Calculations on monoclinic InGaAl2PN3 (Pm, no. 6) with PBEsol (remark: doubtful: it includes the strain energy of another functional's geometry) yield an energy of mixing from InGaAl2N4 and InGaAl2P4 in the Pm structure of 248.7 meV/atom.